compound	symmetry	method	result
triclinic C$_{12}$H$_{12}$Cl$_3$N$_2$Sb	P$\bar{1}$	r²SCAN+rVV10	nearest neighbours (H–C) 1.08 Å; nearest neighbours (N–C) 1.34 Å; nearest neighbours (C–C) 1.38 Å; nearest neighbours (N–Sb) 2.35 Å; nearest neighbours (Sb–Cl) 2.41 Å; nearest neighbours (H–Cl) 2.53 Å
monoclinic Li$_4$CuCo$_5$O$_{12}$	C2/m	r²SCAN+U	nearest neighbours (Co–O) 1.85 Å; nearest neighbours (Cu–O) 1.88 Å; nearest neighbours (Li–O) 2.10 Å
DyNi2Ge2	I4/mmm, #139	DFT-r2SCAN	nearest neighbours (Ni–Ge) 2.33 Å; nearest neighbours (Dy–Ge) 3.12 Å
tetragonal ScZr$_2$In	P4/mmm	DFT-r2SCAN	nearest neighbours (Sc–In) 3.14 Å; nearest neighbours (Zr–Zr) 3.14 Å